DFT results

Mo2TaO8 (P-3m1) was studied in DFT-HSE06 (remark: doubtful: it includes the strain energy of another functional's geometry), where its heat of formation equals -2.19 eV/atom.
TiSnPb2O6 (P4/mmm) was studied in DFT-r2SCAN, where its heat of formation equals -2.07 eV/atom.